DFT results

Compound  System  Method  Remark  Initial-state Zn 1s binding-energy shift (relative to its element's mean in the defect-free film) [eV]  Initial-state Zn 1s binding-energy shift (relative to the same atom without the defect) [eV]
amorphous In-Zn-O with In:Zn = 1:3  Zn atom (bonded to 4 O; 3.27 Å from the defect) at interstitial H (charge +1; as a hydroxyl; nearest metals Zn at 2.2 Å, Zn at 2.3 Å, Zn at 2.5 Å, Zn at 2.7 Å and Zn at 2.7 Å)  DFT (r2SCAN)  not checked against measurements; a learned potential made the glass; without the cell's charged background, about 0.2 eV higher per unit of positive charge; with the core hole its sign may differ  0.21  0.03